## Co4MgIn3 (#123)
DFT (PBEsol) results
density of states N(E) averaged over approximately EF ± 0.2 eV: 0.576 states/eV per atom
arithmetic mean of the Voigt and Reuss shear moduli: 72.17 GPa
Young's modulus (Voigt–Reuss–Hill average): 184.6 GPa
elastic modulus C11: 199.0 GPa
elastic modulus C12: 114.7 GPa
elastic modulus C13: 104.8 GPa

## FeTi2Si2 (#12), ε_biax = -1% in the (001) plane
DFT-LDA results
density of states N(E) averaged over approximately EF ± 0.2 eV: 0.526 states/eV per atom
strain energy: 3.473 meV/atom
average in-plane stress (σxx + σyy)/2 (tensile > 0): -3.940 GPa

## La4CoBiSb (#38), under uniaxial strain of +1.5% in the [100] direction
SOGGA11 results
density of states N(E) averaged over approximately EF ± 0.2 eV: 0.704 states/eV per atom

## Hf4O5 (I4/m)
r²SCAN-L results
density of states N(E) averaged over approximately EF ± 0.2 eV: 0.313 states/eV per atom

## HfIrNi (#63)
WC results
density of states N(E) averaged over approximately EF ± 0.2 eV: 0.716 states/eV per atom

## Ni3Ag (#139)
r2SCAN meta-GGA results
density of states N(E) averaged over approximately EF ± 0.2 eV: 1.025 states/eV per atom
spin polarisation of the electronic states near the Fermi level: -69.20 %
largest single-site spin moment (m_max): 0.660 μB

## Sr2CuPd3P4 (#115)
HSE06 hybrid DFT results
density of states N(E) averaged over approximately EF ± 0.2 eV: 0.301 states/eV per atom

## Rh, ε_biax = +2% in the (110) plane
HSE06 hybrid DFT results
density of states N(E) averaged over approximately EF ± 0.2 eV: 0.911 states/eV per atom
⟨vF⟩: 7.762 10⁵ m/s
strain energy: 19.11 meV/atom
average in-plane stress (σxx + σyy)/2 (tensile > 0): 11.06 GPa

## Sr2Cr2O5 (#47), ISPIN = 1
optB86b-vdW results
remark: doubtful
density of states N(E) averaged over approximately EF ± 0.2 eV: 0.734 states/eV per atom

## Hf3Ge2 (#127), +2.25% [001]/[110] shear strain
MS1 results
density of states N(E) averaged over approximately EF ± 0.2 eV: 0.701 states/eV per atom

## Mg4CuSe5 (#71)
r2SCAN meta-GGA results
density of states N(E) averaged over approximately EF ± 0.2 eV: 0.340 states/eV per atom

## Y2Pt4MgGa (#164)
DFT (PBEsol) results
density of states N(E) averaged over approximately EF ± 0.2 eV: 0.427 states/eV per atom